First-principles data

lithium cerium zinc arsenide LiCeZnAs2 (#156)
functional: r²SCAN
electrons per atom (filled shells, Ce 5d): 1.9
electrons per atom (filled shells, Ce 4f): 1.2
band centre from the valence band top (filled shells, Ce 4f): -0.20 eV
electrons per atom (filled shells, Zn 3d): 10
band centre from the valence band top (filled shells, Zn 3d): -7.60 eV
electrons per atom (filled shells, As 4s): 1.6

(ClO2)BF4 (Cc)
functional: r2SCAN+rVV10
electrons per atom (filled shells, B 2p): 0.8
band centre from the valence band top (filled shells, B 2p): -4.02 eV
electrons per atom (filled shells, Cl 3p): 2.7
band centre from the valence band top (filled shells, Cl 3p): -6.69 eV
electrons per atom (filled shells, O 2p): 4.3
band centre from the valence band top (filled shells, O 2p): -3.18 eV